First-principles data

PBEsol gives GaN (wurtzite), Ca content 25% and Si content 25% of cation sites (zero stress, one Ga24Ca12Si12N48 special quasirandom structure (SQS)) (remark: not checked against measurements) a lattice parameter a of 3.281 Å and a cell length c of 5.180 Å.